Relaxed structures from a DFT study of SiH3N(CH3)2 adsorbed on Si-terminated PtSi(011) (axes b < a < c) precovered with 17.7 Pt per nm²

They can include metastable forms and reference structures, such as a clean host or a free molecule. Learned potentials proposed many of the starting structures, and made any amorphous part.

A slab (Pt76Si48), relaxed in rev-vdW-DF2 with the first 48 atoms held:
124
Lattice="13.2958 0 0 -5.9615 11.8844 0 0 0 25" pbc="T T F"
Si 6.135 1.099 6
Si 12.101 1.52 6
Si 1.321 4.07 6
Si 7.286 4.491 6
Si -3.494 7.041 6
Si 2.472 7.462 6
Si 4.988 10.012 6
Si -2.342 10.433 6
Pt 3.877 0.831 6.859
Pt 8.06 2.352 6.859
Pt -0.938 3.802 6.859
Pt 3.245 5.323 6.859
Pt 7.544 6.773 6.859
Pt -1.569 8.294 6.859
Pt 2.729 9.744 6.859
Pt 6.912 11.265 6.859
Pt 10.164 0.376 7.21
Pt 1.167 1.826 7.21
Pt 5.35 3.347 7.21
Pt 9.648 4.797 7.21
Pt 0.535 6.318 7.21
Pt 4.834 7.768 7.21
Pt -4.279 9.289 7.21
Pt 0.019 10.739 7.21
Si 7.906 0.108 8.069
Si 10.422 2.658 8.069
Si 3.091 3.079 8.069
Si 5.607 5.629 8.069
Si -1.723 6.051 8.069
Si 0.793 8.601 8.069
Si 6.758 9.022 8.069
Si -4.021 11.572 8.069
Si 4.608 0.151 9.099
Si 7.124 2.701 9.099
Si -0.206 3.122 9.099
Si 2.31 5.672 9.099
Si 8.275 6.093 9.099
Si -2.505 8.643 9.099
Si 3.461 9.065 9.099
Si 5.977 11.615 9.099
Pt 0.567 0.984 9.958
Pt 4.866 2.433 9.958
Pt 9.049 3.955 9.958
Pt 0.051 5.405 9.958
Pt 4.234 6.926 9.958
Pt 8.533 8.376 9.958
Pt -0.58 9.897 9.958
Pt 3.719 11.347 9.958
Pt 11.15 1.952 10.247
Pt 2.164 3.428 10.229
Pt 1.521 7.894 10.248
Pt 5.831 9.37 10.229
Pt 6.941 0.462 10.257
Pt 6.345 4.945 10.308
Pt -2.688 6.404 10.257
Pt -3.283 10.887 10.308
Si 8.877 1.696 11.129
Si -1.948 4.263 11.077
Si -0.75 7.638 11.13
Si 1.72 10.206 11.078
Si 2.925 1.274 11.189
Si 4.112 4.626 11.198
Si 6.592 7.216 11.19
Si 7.78 10.567 11.198
Si 0.788 4.66 12.209
Si 4.457 10.602 12.209
Si -0.428 1.243 12.303
Si 5.504 1.67 12.26
Si 8.014 4.265 12.28
Si 3.24 7.188 12.303
Si 9.172 7.612 12.259
Si -1.614 10.208 12.281
Pt 1.554 2.463 12.79
Pt 5.222 8.406 12.792
Pt 10.451 1.049 12.917
Pt 0.823 6.99 12.921
Pt 10.04 5.435 12.989
Pt 0.412 11.377 12.99
Pt -1.189 3.482 13.138
Pt 5.675 3.943 13.142
Pt 2.48 9.425 13.139
Pt -3.952 9.883 13.143
Pt 3.056 5.024 13.246
Pt 6.726 10.964 13.248
Pt 7.811 2.01 13.254
Pt -1.817 7.952 13.254
Pt 3.613 0.492 13.369
Pt 7.281 6.434 13.369
Si 9.797 3.266 14.203
Si 0.169 9.209 14.201
Si -0.984 5.785 14.263
Si 2.685 11.731 14.267
Si 4.388 2.442 14.682
Si 8.057 8.383 14.683
Pt 0.069 1.502 14.89
Si 5.414 5.679 14.899
Pt 3.736 7.444 14.891
Si -4.214 11.62 14.9
Pt 2.234 3.293 15.33
Pt 5.901 9.236 15.333
Pt 1.563 5.885 15.425
Pt 5.228 11.828 15.416
Pt 6.447 1.852 15.817
Pt -0.286 4.103 15.842
Pt -3.182 7.794 15.827
Pt 3.381 10.045 15.842
Pt 10.519 5.149 15.947
Pt 0.891 11.092 15.948
Pt 4.423 0.134 16.132
Pt 11.005 2.447 16.052
Pt 8.091 6.076 16.133
Pt 1.376 8.391 16.052
Pt 8.559 3.431 16.214
Pt -1.07 9.374 16.212
Pt 8.906 0.814 16.399
Pt -0.723 6.756 16.393
Pt 3.733 5.227 16.629
Pt 7.398 11.171 16.627
Pt 6.197 4.343 16.704
Pt -3.432 10.287 16.706
Pt 2.037 1.084 16.867
Pt 5.705 7.025 16.867
Pt 4.177 2.654 17.065
Pt 7.844 8.598 17.065

A slab (Pt76Si48), relaxed in rev-vdW-DF2 with the first 48 atoms held:
124
Lattice="13.2958 0 0 -5.9615 11.8844 0 0 0 25" pbc="T T F"
Si 6.135 1.099 6
Si 12.101 1.52 6
Si 1.321 4.07 6
Si 7.286 4.491 6
Si -3.494 7.041 6
Si 2.472 7.462 6
Si 4.988 10.012 6
Si -2.342 10.433 6
Pt 3.877 0.831 6.859
Pt 8.06 2.352 6.859
Pt -0.938 3.802 6.859
Pt 3.245 5.323 6.859
Pt 7.544 6.773 6.859
Pt -1.569 8.294 6.859
Pt 2.729 9.744 6.859
Pt 6.912 11.265 6.859
Pt 10.164 0.376 7.21
Pt 1.167 1.826 7.21
Pt 5.35 3.347 7.21
Pt 9.648 4.797 7.21
Pt 0.535 6.318 7.21
Pt 4.834 7.768 7.21
Pt -4.279 9.289 7.21
Pt 0.019 10.739 7.21
Si 7.906 0.108 8.069
Si 10.422 2.658 8.069
Si 3.091 3.079 8.069
Si 5.607 5.629 8.069
Si -1.723 6.051 8.069
Si 0.793 8.601 8.069
Si 6.758 9.022 8.069
Si -4.021 11.572 8.069
Si 4.608 0.151 9.099
Si 7.124 2.701 9.099
Si -0.206 3.122 9.099
Si 2.31 5.672 9.099
Si 8.275 6.093 9.099
Si -2.505 8.643 9.099
Si 3.461 9.065 9.099
Si 5.977 11.615 9.099
Pt 0.567 0.984 9.958
Pt 4.866 2.433 9.958
Pt 9.049 3.955 9.958
Pt 0.051 5.405 9.958
Pt 4.234 6.926 9.958
Pt 8.533 8.376 9.958
Pt -0.58 9.897 9.958
Pt 3.719 11.347 9.958
Pt 2.151 3.436 10.222
Pt 6.359 4.929 10.225
Pt 5.818 9.378 10.222
Pt -3.27 10.871 10.225
Pt 6.974 0.469 10.273
Pt 11.13 1.969 10.253
Pt -2.655 6.411 10.272
Pt 1.502 7.911 10.253
Si 2.897 1.274 11.125
Si 4.124 4.636 11.115
Si 6.564 7.217 11.125
Si 7.792 10.579 11.115
Si 8.908 1.666 11.223
Si -1.961 4.253 11.184
Si -0.721 7.608 11.223
Si 1.706 10.195 11.185
Si -0.461 1.284 12.237
Si 3.206 7.225 12.237
Si 5.561 1.7 12.297
Si 8.159 4.165 12.32
Si 0.656 4.684 12.286
Si 9.227 7.642 12.297
Si -1.469 10.107 12.32
Si 4.323 10.627 12.286
Pt 1.563 2.466 12.831
Pt 5.23 8.409 12.832
Pt 10.546 1.03 12.934
Pt 5.768 4.058 12.903
Pt 0.917 6.972 12.933
Pt -3.861 10 12.904
Pt 10.091 5.46 12.98
Pt 0.463 11.403 12.981
Pt 2.99 4.908 13.137
Pt 6.658 10.851 13.137
Pt 3.598 0.484 13.226
Pt 7.264 6.428 13.227
Pt 7.871 1.937 13.338
Pt -1.181 3.497 13.263
Pt -1.759 7.878 13.338
Pt 2.487 9.439 13.263
Si 3.244 2.929 14.612
Si 6.911 8.873 14.613
Pt -0.235 1.221 14.708
Pt 3.431 7.162 14.708
Pt 5.38 1.977 14.776
Pt 8.27 4.309 14.779
Pt 0.702 4.859 14.844
Si 5.291 5.726 14.788
Pt 9.046 7.919 14.777
Pt -1.358 10.251 14.779
Pt 4.369 10.8 14.846
Si -4.337 11.669 14.787
Si -1.543 5.869 14.885
Si 2.126 11.81 14.883
Pt 10.655 1.236 16.061
Pt -1.115 3.336 16.091
Pt 3.28 4.832 16.068
Pt 1.022 7.177 16.059
Pt 2.549 9.276 16.09
Pt 6.947 10.777 16.069
Pt 3.476 0.472 16.166
Pt 1.64 2.485 16.193
Pt 7.141 6.414 16.167
Pt 5.305 8.428 16.192
Pt 7.857 2.115 16.251
Pt -1.775 8.057 16.252
Si 9.854 3.446 16.378
Pt 5.953 4.092 16.35
Pt 9.841 5.822 16.444
Si 0.223 9.386 16.38
Pt -3.676 10.036 16.351
Pt 0.216 11.762 16.442
Pt -0.864 5.679 17.164
Pt 2.808 11.62 17.162
Pt 4.098 2.636 17.37
Pt 7.763 8.58 17.369

A slab (Pt76Si48), relaxed in rev-vdW-DF2 with the first 48 atoms held:
124
Lattice="13.2958 0 0 -5.9615 11.8844 0 0 0 25" pbc="T T F"
Si 6.135 1.099 6
Si 12.101 1.52 6
Si 1.321 4.07 6
Si 7.286 4.491 6
Si -3.494 7.041 6
Si 2.472 7.462 6
Si 4.988 10.012 6
Si -2.342 10.433 6
Pt 3.877 0.831 6.859
Pt 8.06 2.352 6.859
Pt -0.938 3.802 6.859
Pt 3.245 5.323 6.859
Pt 7.544 6.773 6.859
Pt -1.569 8.294 6.859
Pt 2.729 9.744 6.859
Pt 6.912 11.265 6.859
Pt 10.164 0.376 7.21
Pt 1.167 1.826 7.21
Pt 5.35 3.347 7.21
Pt 9.648 4.797 7.21
Pt 0.535 6.318 7.21
Pt 4.834 7.768 7.21
Pt -4.279 9.289 7.21
Pt 0.019 10.739 7.21
Si 7.906 0.108 8.069
Si 10.422 2.658 8.069
Si 3.091 3.079 8.069
Si 5.607 5.629 8.069
Si -1.723 6.051 8.069
Si 0.793 8.601 8.069
Si 6.758 9.022 8.069
Si -4.021 11.572 8.069
Si 4.608 0.151 9.099
Si 7.124 2.701 9.099
Si -0.206 3.122 9.099
Si 2.31 5.672 9.099
Si 8.275 6.093 9.099
Si -2.505 8.643 9.099
Si 3.461 9.065 9.099
Si 5.977 11.615 9.099
Pt 0.567 0.984 9.958
Pt 4.866 2.433 9.958
Pt 9.049 3.955 9.958
Pt 0.051 5.405 9.958
Pt 4.234 6.926 9.958
Pt 8.533 8.376 9.958
Pt -0.58 9.897 9.958
Pt 3.719 11.347 9.958
Pt 11.15 1.951 10.248
Pt 2.165 3.428 10.23
Pt 1.521 7.893 10.248
Pt 5.832 9.37 10.23
Pt 6.941 0.462 10.257
Pt 6.346 4.945 10.308
Pt -2.688 6.404 10.257
Pt -3.283 10.887 10.308
Si 8.878 1.695 11.131
Si -1.948 4.263 11.077
Si -0.75 7.637 11.131
Si 1.719 10.206 11.077
Si 2.926 1.274 11.19
Si 4.112 4.626 11.197
Si 6.593 7.216 11.19
Si 7.779 10.568 11.197
Si 0.788 4.658 12.208
Si 4.456 10.6 12.208
Si -0.428 1.244 12.302
Si 5.506 1.67 12.26
Si 8.014 4.265 12.28
Si 3.239 7.187 12.302
Si 9.173 7.612 12.26
Si -1.614 10.207 12.28
Pt 1.554 2.462 12.791
Pt 5.222 8.405 12.791
Pt 10.45 1.045 12.923
Pt 0.822 6.987 12.923
Pt 10.042 5.434 12.989
Pt 0.413 11.377 12.989
Pt -1.19 3.478 13.137
Pt 5.676 3.942 13.141
Pt 2.478 9.421 13.137
Pt -3.953 9.884 13.141
Pt 3.056 5.024 13.246
Pt 6.724 10.966 13.246
Pt 7.812 2.011 13.255
Pt -1.817 7.953 13.255
Pt 3.615 0.492 13.369
Pt 7.282 6.434 13.369
Si 9.798 3.267 14.204
Si 0.169 9.209 14.204
Si -0.984 5.784 14.262
Si 2.683 11.727 14.262
Si 4.393 2.441 14.681
Si 8.06 8.383 14.681
Pt 0.071 1.5 14.891
Si 5.417 5.677 14.901
Pt 3.739 7.443 14.891
Si -4.212 11.619 14.9
Pt 2.236 3.292 15.331
Pt 5.904 9.234 15.331
Pt 1.566 5.884 15.427
Pt 5.233 11.826 15.426
Pt 6.45 1.85 15.828
Pt -0.283 4.103 15.838
Pt -3.179 7.792 15.828
Pt 3.384 10.045 15.838
Pt 10.521 5.147 15.949
Pt 0.893 11.089 15.949
Pt 4.426 0.132 16.134
Pt 11.008 2.447 16.052
Pt 8.093 6.075 16.133
Pt 1.379 8.39 16.052
Pt 8.561 3.43 16.215
Pt -1.068 9.372 16.215
Pt 8.908 0.813 16.392
Pt -0.72 6.755 16.392
Pt 3.735 5.226 16.63
Pt 7.402 11.168 16.63
Pt 6.199 4.343 16.707
Pt -3.43 10.285 16.706
Pt 2.04 1.082 16.867
Pt 5.707 7.024 16.867
Pt 4.179 2.653 17.064
Pt 7.847 8.595 17.064

A slab (C2H9NPt76Si49), relaxed in rev-vdW-DF2 with the first 48 atoms held:
137
Lattice="13.2958 0 0 -5.9615 11.8844 0 0 0 27.5" pbc="T T F"
Si 6.135 1.099 6
Si 12.101 1.52 6
Si 1.321 4.07 6
Si 7.286 4.491 6
Si -3.494 7.041 6
Si 2.472 7.462 6
Si 4.988 10.012 6
Si -2.342 10.433 6
Pt 3.877 0.831 6.859
Pt 8.06 2.352 6.859
Pt -0.938 3.802 6.859
Pt 3.245 5.323 6.859
Pt 7.544 6.773 6.859
Pt -1.569 8.294 6.859
Pt 2.729 9.744 6.859
Pt 6.912 11.265 6.859
Pt 10.164 0.376 7.21
Pt 1.167 1.826 7.21
Pt 5.35 3.347 7.21
Pt 9.648 4.797 7.21
Pt 0.535 6.318 7.21
Pt 4.834 7.768 7.21
Pt -4.279 9.289 7.21
Pt 0.019 10.739 7.21
Si 7.906 0.108 8.069
Si 10.422 2.658 8.069
Si 3.091 3.079 8.069
Si 5.607 5.629 8.069
Si -1.723 6.051 8.069
Si 0.793 8.601 8.069
Si 6.758 9.022 8.069
Si -4.021 11.572 8.069
Si 4.608 0.151 9.099
Si 7.124 2.701 9.099
Si -0.206 3.122 9.099
Si 2.31 5.672 9.099
Si 8.275 6.093 9.099
Si -2.505 8.643 9.099
Si 3.461 9.065 9.099
Si 5.977 11.615 9.099
Pt 0.567 0.984 9.958
Pt 4.866 2.433 9.958
Pt 9.049 3.955 9.958
Pt 0.051 5.405 9.958
Pt 4.234 6.926 9.958
Pt 8.533 8.376 9.958
Pt -0.58 9.897 9.958
Pt 3.719 11.347 9.958
Pt 11.156 1.949 10.248
Pt 2.16 3.436 10.238
Pt 1.526 7.892 10.245
Pt 5.834 9.37 10.234
Pt 6.941 0.461 10.255
Pt 6.343 4.949 10.303
Pt -2.683 6.405 10.257
Pt -3.293 10.882 10.303
Si 8.893 1.685 11.12
Si -1.945 4.262 11.081
Si -0.742 7.634 11.134
Si 1.72 10.205 11.074
Si 2.894 1.288 11.152
Si 4.112 4.623 11.213
Si 6.595 7.216 11.193
Si 7.777 10.566 11.213
Si 5.508 1.683 12.248
Si 0.797 4.656 12.211
Si 4.464 10.594 12.208
Si -0.383 1.245 12.316
Si 8.022 4.277 12.271
Si 3.261 7.174 12.321
Si 9.181 7.625 12.266
Si -1.61 10.204 12.271
Pt 1.577 2.485 12.833
Pt 5.239 8.409 12.806
Pt 10.468 1.025 12.945
Pt 0.835 6.973 12.932
Pt 10.06 5.438 12.986
Pt 0.426 11.384 12.981
Pt -1.175 3.443 13.13
Pt 5.686 3.95 13.129
Pt 2.482 9.402 13.126
Pt 7.825 2.012 13.225
Pt -3.954 9.9 13.166
Pt 3.616 0.499 13.27
Pt 3.074 5.015 13.284
Pt -1.81 7.958 13.256
Pt 6.725 10.987 13.258
Pt 7.3 6.441 13.37
Si 9.806 3.26 14.17
Si -0.977 5.771 14.232
Si 0.18 9.216 14.18
Si 2.684 11.724 14.237
Si 4.371 2.435 14.668
Si 8.091 8.39 14.706
Si 5.416 5.696 14.882
Pt 3.776 7.473 14.922
Pt 0.244 1.448 14.975
Si -4.04 11.591 15.003
Pt 5.943 9.252 15.358
Pt 2.32 3.288 15.456
Pt 1.622 5.911 15.474
Pt 5.311 11.849 15.481
Pt 6.422 1.87 15.718
Pt -0.221 4.1 15.776
Pt 3.419 10.089 15.82
Pt 10.55 5.153 15.93
Pt -3.16 7.793 15.9
Pt 0.89 11.125 15.92
Pt 4.315 0.174 16.003
Pt 11.046 2.47 16.003
Pt 1.397 8.433 16.036
Pt 8.109 6.078 16.11
Pt 8.572 3.432 16.182
Pt -1.055 9.405 16.191
Pt -0.692 6.774 16.339
Pt 8.931 0.838 16.354
Pt 6.206 4.336 16.655
Pt 3.767 5.266 16.686
Pt 7.464 11.169 16.681
Pt -3.391 10.264 16.842
Pt 5.748 7.025 16.878
Pt 7.869 8.593 17.107
Pt 1.975 1.134 17.32
Pt 4.168 2.677 17.252
H 0.797 1.878 18.067
H 5.439 0.141 18.733
H 6.706 1.381 18.898
N 4.73 2.079 19.248
C 5.756 1.016 19.316
Si 2.986 1.512 19.381
H 6.083 3.644 19.695
H 4.367 4.025 20.011
H 3.088 0.219 20.132
C 5.13 3.241 20.07
H 2.359 2.556 20.238
H 5.904 0.719 20.369
H 5.256 2.928 21.122

A slab (C2H9NPt76Si49), relaxed in rev-vdW-DF2 with the first 48 atoms held:
137
Lattice="13.2958 0 0 -5.9615 11.8844 0 0 0 27.5" pbc="T T F"
Si 6.135 1.099 6
Si 12.101 1.52 6
Si 1.321 4.07 6
Si 7.286 4.491 6
Si -3.494 7.041 6
Si 2.472 7.462 6
Si 4.988 10.012 6
Si -2.342 10.433 6
Pt 3.877 0.831 6.859
Pt 8.06 2.352 6.859
Pt -0.938 3.802 6.859
Pt 3.245 5.323 6.859
Pt 7.544 6.773 6.859
Pt -1.569 8.294 6.859
Pt 2.729 9.744 6.859
Pt 6.912 11.265 6.859
Pt 10.164 0.376 7.21
Pt 1.167 1.826 7.21
Pt 5.35 3.347 7.21
Pt 9.648 4.797 7.21
Pt 0.535 6.318 7.21
Pt 4.834 7.768 7.21
Pt -4.279 9.289 7.21
Pt 0.019 10.739 7.21
Si 7.906 0.108 8.069
Si 10.422 2.658 8.069
Si 3.091 3.079 8.069
Si 5.607 5.629 8.069
Si -1.723 6.051 8.069
Si 0.793 8.601 8.069
Si 6.758 9.022 8.069
Si -4.021 11.572 8.069
Si 4.608 0.151 9.099
Si 7.124 2.701 9.099
Si -0.206 3.122 9.099
Si 2.31 5.672 9.099
Si 8.275 6.093 9.099
Si -2.505 8.643 9.099
Si 3.461 9.065 9.099
Si 5.977 11.615 9.099
Pt 0.567 0.984 9.958
Pt 4.866 2.433 9.958
Pt 9.049 3.955 9.958
Pt 0.051 5.405 9.958
Pt 4.234 6.926 9.958
Pt 8.533 8.376 9.958
Pt -0.58 9.897 9.958
Pt 3.719 11.347 9.958
Pt 11.154 1.951 10.243
Pt 2.165 3.432 10.236
Pt 1.525 7.893 10.243
Pt 5.831 9.371 10.231
Pt 6.941 0.46 10.254
Pt 6.343 4.944 10.304
Pt -2.688 6.404 10.256
Pt -3.287 10.888 10.311
Si 8.882 1.691 11.121
Si -1.945 4.264 11.073
Si -0.749 7.64 11.125
Si 1.722 10.204 11.079
Si 2.913 1.281 11.181
Si 4.114 4.623 11.211
Si 6.589 7.216 11.184
Si 7.777 10.566 11.202
Si 0.802 4.661 12.211
Si 4.459 10.598 12.206
Si -0.401 1.252 12.31
Si 5.499 1.672 12.263
Si 8.015 4.263 12.275
Si 3.248 7.175 12.326
Si 9.166 7.61 12.259
Si -1.618 10.204 12.274
Pt 1.579 2.481 12.818
Pt 5.226 8.408 12.794
Pt 10.464 1.042 12.913
Pt 0.829 6.992 12.911
Pt 10.045 5.433 12.982
Pt 0.412 11.374 12.979
Pt -1.179 3.474 13.127
Pt 5.68 3.938 13.141
Pt 2.483 9.42 13.141
Pt -3.958 9.879 13.149
Pt 7.82 1.998 13.243
Pt -1.821 7.951 13.249
Pt 3.604 0.487 13.342
Pt 3.068 5.006 13.275
Pt 6.728 10.975 13.252
Pt 7.277 6.429 13.357
Si 9.815 3.254 14.174
Si -0.974 5.79 14.249
Si 0.163 9.21 14.186
Si 2.7 11.726 14.263
Si 4.352 2.438 14.69
Si 8.048 8.375 14.682
Pt 0.084 1.503 14.894
Pt 3.771 7.432 14.899
Si -4.198 11.621 14.904
Si 5.465 5.631 14.952
Pt 5.905 9.243 15.338
Pt 2.268 3.305 15.449
Pt 1.579 5.903 15.422
Pt 5.229 11.843 15.427
Pt 6.42 1.893 15.726
Pt -0.262 4.104 15.809
Pt -3.18 7.801 15.824
Pt 3.386 10.056 15.847
Pt 10.528 5.159 15.924
Pt 0.888 11.12 15.925
Pt 11.01 2.466 16.047
Pt 1.381 8.409 16.034
Pt 4.41 0.151 16.087
Pt 8.091 6.089 16.113
Pt 8.557 3.443 16.17
Pt -1.065 9.387 16.204
Pt 8.899 0.836 16.395
Pt -0.712 6.767 16.377
Pt 7.404 11.166 16.62
Pt 3.745 5.266 16.655
Pt -3.42 10.289 16.723
Pt 6.214 4.361 16.816
Pt 2.015 1.078 16.892
Pt 5.714 7.05 16.887
Pt 7.854 8.605 17.075
Pt 4.116 2.67 17.214
H 7.209 1.555 18.806
H 6.727 4.022 18.866
H 4.98 0.211 19.093
N 4.693 2.309 19.306
Si 6.461 2.655 19.461
H 3.341 0.696 19.591
C 4.412 0.908 19.723
H 4.114 4.286 19.838
H 2.818 3.064 19.953
C 3.887 3.251 20.129
H 4.685 0.765 20.784
H 6.735 2.692 20.936
H 4.109 3.107 21.202

A slab (C2H9NPt76Si49), relaxed in rev-vdW-DF2 with the first 48 atoms held:
137
Lattice="13.2958 0 0 -5.9615 11.8844 0 0 0 27.5" pbc="T T F"
Si 6.135 1.099 6
Si 12.101 1.52 6
Si 1.321 4.07 6
Si 7.286 4.491 6
Si -3.494 7.041 6
Si 2.472 7.462 6
Si 4.988 10.012 6
Si -2.342 10.433 6
Pt 3.877 0.831 6.859
Pt 8.06 2.352 6.859
Pt -0.938 3.802 6.859
Pt 3.245 5.323 6.859
Pt 7.544 6.773 6.859
Pt -1.569 8.294 6.859
Pt 2.729 9.744 6.859
Pt 6.912 11.265 6.859
Pt 10.164 0.376 7.21
Pt 1.167 1.826 7.21
Pt 5.35 3.347 7.21
Pt 9.648 4.797 7.21
Pt 0.535 6.318 7.21
Pt 4.834 7.768 7.21
Pt -4.279 9.289 7.21
Pt 0.019 10.739 7.21
Si 7.906 0.108 8.069
Si 10.422 2.658 8.069
Si 3.091 3.079 8.069
Si 5.607 5.629 8.069
Si -1.723 6.051 8.069
Si 0.793 8.601 8.069
Si 6.758 9.022 8.069
Si -4.021 11.572 8.069
Si 4.608 0.151 9.099
Si 7.124 2.701 9.099
Si -0.206 3.122 9.099
Si 2.31 5.672 9.099
Si 8.275 6.093 9.099
Si -2.505 8.643 9.099
Si 3.461 9.065 9.099
Si 5.977 11.615 9.099
Pt 0.567 0.984 9.958
Pt 4.866 2.433 9.958
Pt 9.049 3.955 9.958
Pt 0.051 5.405 9.958
Pt 4.234 6.926 9.958
Pt 8.533 8.376 9.958
Pt -0.58 9.897 9.958
Pt 3.719 11.347 9.958
Pt 11.154 1.951 10.243
Pt 2.165 3.432 10.236
Pt 1.525 7.893 10.243
Pt 5.831 9.371 10.231
Pt 6.941 0.46 10.254
Pt 6.343 4.944 10.304
Pt -2.688 6.404 10.256
Pt -3.287 10.888 10.311
Si 8.883 1.69 11.12
Si -1.945 4.264 11.073
Si -0.749 7.639 11.125
Si 1.722 10.204 11.079
Si 2.913 1.281 11.181
Si 4.114 4.623 11.212
Si 6.589 7.216 11.184
Si 7.777 10.566 11.203
Si 0.802 4.661 12.211
Si 4.46 10.597 12.206
Si -0.4 1.252 12.31
Si 5.498 1.672 12.263
Si 8.015 4.263 12.275
Si 3.249 7.175 12.326
Si 9.167 7.61 12.259
Si -1.617 10.203 12.274
Pt 1.58 2.482 12.819
Pt 5.227 8.408 12.795
Pt 10.465 1.041 12.914
Pt 0.829 6.991 12.912
Pt 10.046 5.433 12.982
Pt 0.412 11.374 12.979
Pt -1.178 3.473 13.127
Pt 5.68 3.938 13.142
Pt 2.483 9.419 13.14
Pt -3.958 9.879 13.149
Pt 7.82 1.998 13.242
Pt -1.82 7.951 13.249
Pt 3.605 0.487 13.342
Pt 3.068 5.007 13.275
Pt 6.728 10.975 13.253
Pt 7.278 6.429 13.357
Si 9.815 3.253 14.172
Si -0.974 5.789 14.248
Si 0.163 9.21 14.185
Si 2.7 11.725 14.262
Si 4.351 2.438 14.69
Si 8.048 8.375 14.682
Pt 0.086 1.503 14.895
Pt 3.772 7.432 14.9
Si -4.197 11.621 14.905
Si 5.466 5.632 14.952
Pt 5.905 9.243 15.339
Pt 1.581 5.904 15.425
Pt 5.23 11.844 15.429
Pt 2.269 3.306 15.45
Pt 6.42 1.894 15.725
Pt -0.261 4.105 15.809
Pt -3.179 7.802 15.825
Pt 3.387 10.057 15.847
Pt 10.529 5.16 15.924
Pt 0.889 11.121 15.925
Pt 11.011 2.467 16.046
Pt 1.381 8.41 16.033
Pt 4.411 0.152 16.087
Pt 8.092 6.09 16.113
Pt 8.558 3.444 16.167
Pt -1.064 9.388 16.204
Pt 8.9 0.837 16.394
Pt -0.711 6.768 16.375
Pt 7.405 11.166 16.621
Pt 3.747 5.266 16.657
Pt -3.419 10.29 16.724
Pt 6.215 4.361 16.815
Pt 2.016 1.079 16.893
Pt 5.715 7.05 16.888
Pt 7.856 8.606 17.075
Pt 4.118 2.671 17.215
H 7.212 1.541 18.799
H 6.745 4.012 18.856
H 4.972 0.213 19.099
N 4.702 2.314 19.305
Si 6.473 2.647 19.454
H 3.338 0.713 19.601
C 4.411 0.917 19.728
H 4.142 4.297 19.833
H 2.837 3.087 19.96
C 3.908 3.266 20.129
H 4.687 0.775 20.789
H 6.752 2.685 20.928
H 4.135 3.123 21.201
